First-principles data

PET-OMat-S (machine-learned potential) run on Ti2PdNiSi4 (Pm) (remark: without LO-TO splitting) finished: highest zone-center phonon = 395 cm-1